o-HfO2 [Pca2_1], Sr–Al defect pair (Sr_Hf–Al_Hf) by HSE06 hybrid DFT (remark: the host may rearrange around Al_Hf–Sr_Hf(+3); another spin is within 0.1 eV) -> total magnetic moment in charge state +3 4 μ_B